Simulation summary

r2SCAN gives SrCaCu₂Sb₂ (P-3m1) an EFG tensor eigenvalue V_zz for Sb of -5.55 ×10²¹ V/m², a (V_xx − V_yy)/V_zz at the Sb site of 0.00, an absolute value of eQV_zz/h at the antimony nucleus of 72.9 MHz and a highest Sb NQR frequency of 21.9 MHz.
r2SCAN+rVV10 gives Na₂CdSe₂ (P3m1) an EFG tensor eigenvalue V_zz for Cd of -4.84 ×10²¹ V/m² and a (V_xx − V_yy)/V_zz at the Cd site of 0.00.
r2SCAN+rVV10 predicts that NaPb₂CeTe₄ (P2/m) has an EFG tensor eigenvalue V_zz for Na of 0.08 ×10²¹ V/m², a (V_xx − V_yy)/V_zz at the Na site of 0.27, an absolute value of eQV_zz/h at the sodium nucleus of 0.201 MHz and a highest Na NQR frequency of 0.102 MHz.
r2SCAN gives Rb2NpTa3O12 (R-3m) an EFG tensor eigenvalue V_zz for Rb of 0.96 ×10²¹ V/m², a (V_xx − V_yy)/V_zz at the Rb site of 0.00, an absolute value of eQV_zz/h at the rubidium nucleus of 3.08 MHz, a highest Rb NQR frequency of 1.54 MHz, an EFG tensor eigenvalue V_zz for Np of 4.28 ×10²¹ V/m² and a (V_xx − V_yy)/V_zz at the Np site of 0.00.
r2SCAN+rVV10 gives Na₂Sc₂USe₆ (C2/m) an EFG tensor eigenvalue V_zz for Na of -0.175 ×10²¹ V/m², a (V_xx − V_yy)/V_zz at the Na site of 0.11, an absolute value of eQV_zz/h at the sodium nucleus of 0.439 MHz, a highest Na NQR frequency of 0.220 MHz, an EFG tensor eigenvalue V_zz for Sc of 0.27 ×10²¹ V/m² and a (V_xx − V_yy)/V_zz at the Sc site of 0.36.
r2SCAN+rVV10 gives Na₂ScInBr₆ (R3) an EFG tensor eigenvalue V_zz for Sc of -0.062 ×10²¹ V/m², a (V_xx − V_yy)/V_zz at the Sc site of 0.00, an absolute value of eQV_zz/h at the scandium nucleus of 0.328 MHz, a highest Sc NQR frequency of 0.070 MHz, an EFG tensor eigenvalue V_zz for In of 1.48 ×10²¹ V/m² and a (V_xx − V_yy)/V_zz at the In site of 0.00.
r2SCAN+rVV10 gives ordered Sr₀.₅Ca₀.₅Te (P4/mmm) an EFG tensor eigenvalue V_zz for Sr of 0.06 ×10²¹ V/m², a (V_xx − V_yy)/V_zz at the Sr site of 0.00, an absolute value of eQV_zz/h at the strontium nucleus of 0.441 MHz, a highest Sr NQR frequency of 0.073 MHz, an EFG tensor eigenvalue V_zz for Ca of -0.033 ×10²¹ V/m² and a (V_xx − V_yy)/V_zz at the Ca site of 0.00.
r2SCAN gives Ni2TiGa (P63/mmc) an EFG tensor eigenvalue V_zz for Ni of -2.82 ×10²¹ V/m², a (V_xx − V_yy)/V_zz at the Ni site of 0.00, an absolute value of eQV_zz/h at the nickel nucleus of 11.0 MHz, a highest Ni NQR frequency of 5.52 MHz, an EFG tensor eigenvalue V_zz for Ti of 8.47 ×10²¹ V/m² and a (V_xx − V_yy)/V_zz at the Ti site of 0.00.
r2SCAN+rVV10 gives LiTl3Sb2Se6 (C2/m) an EFG tensor eigenvalue V_zz for Li of -0.03 ×10²¹ V/m², an EFG tensor eigenvalue V_zz for Sb of 0.37 ×10²¹ V/m², a (V_xx − V_yy)/V_zz at the Sb site of 1, an absolute value of eQV_zz/h at the antimony nucleus of 4.82 MHz and a highest Sb NQR frequency of 1.28 MHz.
r2SCAN predicts that Mg₃Pt₄In (I4/mmm) has an EFG tensor eigenvalue V_zz for In of -3.54 ×10²¹ V/m², a (V_xx − V_yy)/V_zz at the In site of 0.00, an absolute value of eQV_zz/h at the indium nucleus of 66.0 MHz and a highest In NQR frequency of 11.0 MHz.
r2SCAN gives Sc2Ni5GaB2 (P4/mbm) an EFG tensor eigenvalue V_zz for Sc of -2.51 ×10²¹ V/m², a (V_xx − V_yy)/V_zz at the Sc site of 0.20, an absolute value of eQV_zz/h at the scandium nucleus of 13.4 MHz, a highest Sc NQR frequency of 2.85 MHz, an EFG tensor eigenvalue V_zz for Ga of 4.03 ×10²¹ V/m² and a (V_xx − V_yy)/V_zz at the Ga site of 0.00.
r2SCAN predicts that Pt₇Ge₂B₂ (Cmmm) has an EFG tensor eigenvalue V_zz for Ge of -7.16 ×10²¹ V/m², a (V_xx − V_yy)/V_zz at the Ge site of 0.17, an absolute value of eQV_zz/h at the germanium nucleus of 33.9 MHz, a highest Ge NQR frequency of 5.64 MHz, an EFG tensor eigenvalue V_zz for B of -0.29 ×10²¹ V/m² and a (V_xx − V_yy)/V_zz at the B site of 0.46.
r2SCAN gives Ti₃Mn₂Co (P4/mmm) an EFG tensor eigenvalue V_zz for Mn of 0.97 ×10²¹ V/m², a (V_xx − V_yy)/V_zz at the Mn site of 0.00, an absolute value of eQV_zz/h at the manganese nucleus of 7.75 MHz, a highest Mn NQR frequency of 2.32 MHz, an EFG tensor eigenvalue V_zz for Co of -2.38 ×10²¹ V/m² and a (V_xx − V_yy)/V_zz at the Co site of 0.00.
r2SCAN predicts that SrPt₂Sn₄ (Pnma) has an EFG tensor eigenvalue V_zz for Sr of 3.15 ×10²¹ V/m², a (V_xx − V_yy)/V_zz at the Sr site of 0.43, an absolute value of eQV_zz/h at the strontium nucleus of 23.3 MHz and a highest Sr NQR frequency of 3.82 MHz.
r2SCAN+U gives CrNbMoO₆ (C2/c) an EFG tensor eigenvalue V_zz for Cr of -0.36 ×10²¹ V/m², a (V_xx − V_yy)/V_zz at the Cr site of 0.77, an absolute value of eQV_zz/h at the chromium nucleus of 1.30 MHz, a highest Cr NQR frequency of 0.711 MHz, an EFG tensor eigenvalue V_zz for Nb of 4.00 ×10²¹ V/m² and a (V_xx − V_yy)/V_zz at the Nb site of 0.29.
r2SCAN predicts that V₂Mo₃ (R-3m) has an EFG tensor eigenvalue V_zz for V of 0.45 ×10²¹ V/m², a (V_xx − V_yy)/V_zz at the V site of 0.00, an absolute value of eQV_zz/h at the vanadium nucleus of 0.568 MHz and a highest V NQR frequency of 0.122 MHz.
r2SCAN predicts that Y₄ScPd₅ (P4/mmm) has an EFG tensor eigenvalue V_zz for Sc of 1.55 ×10²¹ V/m², a (V_xx − V_yy)/V_zz at the Sc site of 0.00, an absolute value of eQV_zz/h at the scandium nucleus of 8.23 MHz and a highest Sc NQR frequency of 1.76 MHz.
r2SCAN gives Ag2Zn2Ga3 (C2/m) an EFG tensor eigenvalue V_zz for Ag of -5.60 ×10²¹ V/m², a (V_xx − V_yy)/V_zz at the Ag site of 0.16, an EFG tensor eigenvalue V_zz for Zn of -4.12 ×10²¹ V/m², a (V_xx − V_yy)/V_zz at the Zn site of 0.84, an absolute value of eQV_zz/h at the zinc nucleus of 12.2 MHz and a highest Zn NQR frequency of 3.30 MHz.
r2SCAN+U gives NaYCoWO₆ (P2₁) an EFG tensor eigenvalue V_zz for Na of -0.73 ×10²¹ V/m², a (V_xx − V_yy)/V_zz at the Na site of 0.63, an absolute value of eQV_zz/h at the sodium nucleus of 1.84 MHz, a highest Na NQR frequency of 0.979 MHz, an EFG tensor eigenvalue V_zz for Y of -5.73 ×10²¹ V/m² and a (V_xx − V_yy)/V_zz at the Y site of 0.48.
r2SCAN predicts that SrHgSn (P6₃mc) has an EFG tensor eigenvalue V_zz for Sr of 1.05 ×10²¹ V/m², a (V_xx − V_yy)/V_zz at the Sr site of 0.00, an absolute value of eQV_zz/h at the strontium nucleus of 7.71 MHz, a highest Sr NQR frequency of 1.29 MHz, an EFG tensor eigenvalue V_zz for Sn of -2.87 ×10²¹ V/m² and a (V_xx − V_yy)/V_zz at the Sn site of 0.00.
r2SCAN gives Sr3Mg2Au4 (C2/m) an EFG tensor eigenvalue V_zz for Mg of -0.48 ×10²¹ V/m², a (V_xx − V_yy)/V_zz at the Mg site of 0.89, an absolute value of eQV_zz/h at the magnesium nucleus of 2.32 MHz and a highest Mg NQR frequency of 0.626 MHz.
r2SCAN gives MnSc₂Se₄ (Fd-3m) an EFG tensor eigenvalue V_zz for Mn of 0.009 ×10²¹ V/m², a (V_xx − V_yy)/V_zz at the Mn site of 0.08, an absolute value of eQV_zz/h at the manganese nucleus of 0.072 MHz, a highest Mn NQR frequency of 0.021 MHz, an EFG tensor eigenvalue V_zz for Sc of 0.33 ×10²¹ V/m² and a (V_xx − V_yy)/V_zz at the Sc site of 0.01.
r2SCAN gives Hf₃ZrN₃ (I-43m) an EFG tensor eigenvalue V_zz for Hf of -2.43 ×10²¹ V/m², a (V_xx − V_yy)/V_zz at the Hf site of 0.27, an absolute value of eQV_zz/h at the hafnium nucleus of 198 MHz, a highest Hf NQR frequency of 42.1 MHz, an EFG tensor eigenvalue V_zz for Zr of -3.67 ×10²¹ V/m² and a (V_xx − V_yy)/V_zz at the Zr site of 0.00.
r2SCAN predicts that Ti4AgSi4 (C2/m) has an EFG tensor eigenvalue V_zz for Ag of -2.32 ×10²¹ V/m² and a (V_xx − V_yy)/V_zz at the Ag site of 0.12.
r2SCAN predicts that MnNi₂CuN (P4/mmm) has an EFG tensor eigenvalue V_zz for Mn of -10.5 ×10²¹ V/m², a (V_xx − V_yy)/V_zz at the Mn site of 0.00, an absolute value of eQV_zz/h at the manganese nucleus of 84.1 MHz, a highest Mn NQR frequency of 25.2 MHz, an EFG tensor eigenvalue V_zz for Ni of -2.65 ×10²¹ V/m² and a (V_xx − V_yy)/V_zz at the Ni site of 0.70.
r2SCAN predicts that Y₄CO₃ (P2/c) has an EFG tensor eigenvalue V_zz for C of 0.14 ×10²¹ V/m² and a (V_xx − V_yy)/V_zz at the C site of 0.67.
r2SCAN predicts that BaAg2O4 (I41/a) has an EFG tensor eigenvalue V_zz for Ag of 2.69 ×10²¹ V/m², a (V_xx − V_yy)/V_zz at the Ag site of 0.83, an EFG tensor eigenvalue V_zz for Ba of 2.30 ×10²¹ V/m², a (V_xx − V_yy)/V_zz at the Ba site of 0.00, an absolute value of eQV_zz/h at the barium nucleus of 13.1 MHz and a highest Ba NQR frequency of 6.55 MHz.
r2SCAN predicts that CsAtF₂ (R-3m) has an EFG tensor eigenvalue V_zz for F of 14.3 ×10²¹ V/m² and a (V_xx − V_yy)/V_zz at the F site of 0.00.
r2SCAN+rVV10 predicts that C₅H₉NOS (P2₁/c) has an EFG tensor eigenvalue V_zz for O of 15.9 ×10²¹ V/m², a (V_xx − V_yy)/V_zz at the O site of 0.64, an absolute value of eQV_zz/h at the oxygen nucleus of 9.86 MHz, a highest O NQR frequency of 2.77 MHz, an EFG tensor eigenvalue V_zz for N of -7.10 ×10²¹ V/m² and a (V_xx − V_yy)/V_zz at the N site of 0.31.
r2SCAN gives Li2YAtO6 (R-3) an EFG tensor eigenvalue V_zz for At of -1.12 ×10²¹ V/m², a (V_xx − V_yy)/V_zz at the At site of 0.00, an EFG tensor eigenvalue V_zz for O of 14.5 ×10²¹ V/m², a (V_xx − V_yy)/V_zz at the O site of 0.07, an absolute value of eQV_zz/h at the oxygen nucleus of 8.96 MHz and a highest O NQR frequency of 2.68 MHz.
r2SCAN+U predicts that Sr₂YBiCu₂O₇ (Ima2) has an EFG tensor eigenvalue V_zz for Sr of 4.00 ×10²¹ V/m², a (V_xx − V_yy)/V_zz at the Sr site of 0.21, an absolute value of eQV_zz/h at the strontium nucleus of 29.5 MHz, a highest Sr NQR frequency of 4.91 MHz, an EFG tensor eigenvalue V_zz for Y of -2.58 ×10²¹ V/m² and a (V_xx − V_yy)/V_zz at the Y site of 0.13.
r2SCAN+rVV10 gives K₂NpS₄ (I4/mmm) an EFG tensor eigenvalue V_zz for K of -0.46 ×10²¹ V/m², a (V_xx − V_yy)/V_zz at the K site of 0.00, an absolute value of eQV_zz/h at the potassium nucleus of 0.674 MHz and a highest K NQR frequency of 0.337 MHz.